{"formula": "C13H19ClO3", "sg": "P21", "xc": "r²SCAN+rVV10", "cell volume per atom [Å3/atom]": 8}